crystal; symmetry; theory; computed least direct gap [eV]
V₅CaO₇; P2₁/c, no. 14; HSE06; 0.96